Simulation summary

formula & space group & case & functional & WF [eV] \\
\hline
La2RhCuZn4 & Amm2 & (001) surface, ending in La over 2 Zn and Cu & r2SCAN & 2.5 \\
Au$_4$Ca$_3$(11$\bar{2}$0) slab & R$\bar{3}$, rhombohedral & terminated by 2 Au over Ca & r2SCAN & 3.7 \\
Au$_3$La$_4$Pt(011) slab & Pmm2, orthorhombic & terminated by a half layer of Au over Au and La & r2SCAN & 3.4 \\
Ba$_2$NbO$_6$Ti(100) slab & Fm$\bar{3}$m, cubic & terminated by a half layer of Ba$_2$O$_2$ over TiNbO$_4$ & r2SCAN & 1.2 \\